With DFT-HSE06, we obtain for ordered PbS0.6Se0.4 [#71] a calculated band gap of 0.67 eV.
Calculations on RbNaAuAs [#40] with DFT-r2SCAN yield a volume of 28.6 Å³ per atom.
Calculations on NbRh2Cu [P4/mmm] with DFT-HSE06 yield an elastic constant C13 of 201.0 GPa, an elastic constant C33 of 360.0 GPa, an elastic constant C44 of 131.0 GPa, a Poisson's ratio (Hill average) of 0.303, a longitudinal speed of sound in a polycrystal of 5.986 km/s and a transverse speed of sound in a polycrystal of 3.183 km/s.
With SevenNet-l3i5 (machine-learned potential), we obtain for Cd4Zn3S6Se [R3m] (remark: without LO-TO splitting) a highest zone-center phonon frequency of 309 cm⁻¹.